We ran optB88-vdW//r2SCAN+rVV10 on the reaction HfCl4 → HfCl3* + Cl* at a full inhibitor layer of (dimethylamino)trimethylsilane (bound by SiMe3(NMe2) → SiC5H14N* + ½ H2; 2.0 per nm²) on clean W(110) surface (slab cell with a surface area of 1.48 nm²) (remark: not checked against measurements; the inhibitors move aside, over an unknown barrier) and found that its reaction energy from the separated reactants to the adsorbed products is -1.36 eV.
We ran rev-vdW-DF2 on CH3F* → CH3* + F* on Mo(321) (remark: not checked against measurements) and found that its ΔE_rxn (species adsorbed separately) is -2.90 eV.